DFT results

Compound & Space group & Case & Functional & Remark & Result \\
\hline
MoNi$_5$ & #189 & - & LAK & - & density of states within about 0.2 eV of the Fermi level 1.109 states/eV per atom \\
Ir$_2$Ni & #164 & - & HSE06 hybrid DFT & - & density of states within about 0.2 eV of the Fermi level 0.749 states/eV per atom; mean Fermi velocity 6.110 10⁵ m/s \\
K$_2$TiN$_2$ & #164 & +2.4% biaxial strain in the (0001) plane & MS-PBEl & - & density of states within about 0.2 eV of the Fermi level 0.492 states/eV per atom \\
CaCoGe & #129 & at 6 GPa & HSE06 hybrid DFT & - & density of states within about 0.2 eV of the Fermi level 0.339 states/eV per atom \\
hcp palladium & - & - & WC & - & density of states within about 0.2 eV of the Fermi level 2.380 states/eV per atom; mean Fermi velocity 2.497 10⁵ m/s; energy relative to the bcc structure -16.10 meV/atom \\
MoRh2Pt & Pmm2 & - & TPSS & - & density of states within about 0.2 eV of the Fermi level 1.062 states/eV per atom; mean Fermi velocity 3.473 10⁵ m/s \\
SrMgPt4Sn2 & R-3m & +1% uniaxial strain along [0001] & r2SCAN meta-GGA & - & density of states within about 0.2 eV of the Fermi level 0.329 states/eV per atom; energy relative to the unstrained cell 0.500 meV/atom; uniaxial stress, positive in tension 0.810 GPa \\
Ni$_2$SnSb & #187 & +2.25% biaxial strain in the (11-20) plane, other dimensions held & DFT (PBEsol) & - & density of states within about 0.2 eV of the Fermi level 0.528 states/eV per atom; mean Fermi velocity 6.162 10⁵ m/s; energy relative to the unstrained cell 14.35 meV/atom; mean in-plane stress, positive in tension 5.834 GPa \\
Sc5InTe4 & I4/m & at 0.5 GPa & HSE06 hybrid DFT & - & density of states within about 0.2 eV of the Fermi level 0.365 states/eV per atom \\
Nb$_6$Pd$_3$Au & #38 & - & r2SCAN+SOC & doubtful & density of states within about 0.2 eV of the Fermi level 0.764 states/eV per atom \\
Ti$_4$FeRh & #123 & -0.5% uniaxial strain along [110] & LAK & - & density of states within about 0.2 eV of the Fermi level 0.700 states/eV per atom \\
Ba$_2$TiTaO$_6$ & #225 & - & WC & - & density of states within about 0.2 eV of the Fermi level 0.212 states/eV per atom \\